DFT results

Calculations on a neutral O vacancy (site 3 of 3) in ScVP2O8 [C2/m] (36-atom cell) with DFT-PBEsol yield a net magnetic moment of the simulation cell (spin only) of 6 μ_B and a largest on-site spin moment of 1.581 μ_B. Calculations on the (0 1 0) surface of monoclinic Ca3Al2Ge4 [#12] (6.1 Å thick) with DFT-PBEsol yield a calculated band gap of 0.0 eV. Calculations on tetragonal Ca2PdIn8 [#123] with PET-MAD-S 1.6 (machine-learned potential) yield a bulk modulus B0 of 47 GPa. With PET-OMat-S (machine-learned potential), we obtain for cubic PdNi4S8 [#216] a frequency of the lowest Γ-point optical mode (negative values denote imaginary frequencies) of 105.0 cm-1. Calculations on a neutral vacancy on the Ga sublattice (site 2 of 3) in tetragonal Ga2AlN3 [#115] (48-atom host supercell, chemical potentials taken from the elemental phases) with DFT-r2SCAN yield a defect formation enthalpy ΔHf of 7.8 eV. With DFT-PBEsol, we obtain for rhombohedral KNa2YBr6 [#146] a formation enthalpy of -1.9 eV/atom. With DFT-r2SCAN, we obtain for hexagonal HfZrCSb [#186] a lattice constant a of 3.439 angstrom and a lattice constant c of 13.80 angstrom. With DFT (LDA), we obtain for the (1 1 0) surface of tetragonal K4AgCl5 [#79] (13.5 Å thick) an EA of 2.0 eV. Calculations on tetragonal SrScP [#129] with PET-OMAD-S (machine-learned potential) yield an elastic tensor component C11 of 77.05 GPa, an elastic tensor component C12 of 21.90 GPa, an elastic tensor component C13 of 18.97 GPa, an elastic tensor component C33 of 54.96 GPa and an elastic tensor component C44 of -1.92 GPa. Calculations on the (1 1 0) surface of zinc blende BP (14.4 Å thick) with DFT (LDA) (remark: doubtful: it includes the strain energy of another functional's geometry) yield a surface energy per unit area of 2.3 J m-2. Calculations on Cr substituting for In (6-fold site) in Pt2In3 [P-3m1] (1 in 18) with DFT-PBEsol (remark: doubtful) yield a substitution energy E_sub of 1.2 eV. Calculations on Cs3RbPb4Br12 [Im-3m] with DFT-r2SCAN yield a hole conductivity effective mass (directional harmonic mean) of 0.175 mₑ. Calculations on the (100) surface of Mg8Bi [I4/mmm] (9.7 Å film) with DFT-PBEsol yield a surface energy per unit area of 0.7 J m-2. Calculations on the (1 0 0) surface of monoclinic BaCoTe2O8 [#12] (8.5 Å thick) with HISS yield a calculated band gap of 3.1 eV. With r2SCAN+rVV10, we obtain for a neutral Sb-on-Sn antisite (6-fold site) in Ni3Sn2Sb2 [P1] (35-atom cell, from the pure elements) (remark: doubtful: it includes the strain energy of another functional's geometry) a defect formation enthalpy ΔHf of 0.2 eV. With DFT (LDA), we obtain for tetragonal Ir3Si [#140] an electronic DOS in a window of about ±0.4 eV centered on the Fermi energy of 0.613 states/eV per atom. Calculations on NiAs-type IrSb with DFT-PBEsol yield an electronic DOS in a window of about ±0.4 eV centered on the Fermi energy of 0.488 states/eV per atom. Calculations on a neutral vacancy on the S sublattice (site 4 of 7) in trigonal Ti2Mo2S7Te [#156] (36-atom supercell) with rVV10 yield an electronic DOS in a window of about ±0.4 eV centered on the Fermi energy of 0.470 states/eV per atom, an electron spin polarization in an energy window around EF of 11.79 % and a largest on-site spin moment of 0.436 μ_B. With PBEsol+SOC, we obtain for tetragonal MnBiO4 [#141] a largest on-site spin moment of 1.632 μ_B and a largest single-atom μ_orb (magnitude) of 0.054 μ_B. Calculations on Zn-site Ga (next to 4 Ru and 8 Zn) in monoclinic RuAg2Zn5 [#12] (1-in-20 replacement) with DFT-PBEsol yield a substitution energy E_sub of 0.0 eV. With vdW-DF3-opt1, we obtain for the (1 0 1) surface of tetragonal Pt4AuCu [#123] (10.7 Å thick) an E_vac − EF of 5.5 eV. Calculations on a neutral vacancy on the vanadium sublattice in triclinic TiAlV2C4 [#2] (32-atom supercell) with r2SCAN+rVV10 yield an electronic DOS in a window of about ±0.4 eV centered on the Fermi energy of 0.274 states/eV per atom. With r2SCAN+D3(BJ), we obtain for Zn-site Al in tetragonal Rb2ZnGeSe4 [#121] (1-in-4 replacement) a substitution energy E_sub of 0.2 eV. With DFT-PBEsol, we obtain for trigonal Mg2SeTe [#156] a mean atomic volume of 30 A^3/atom.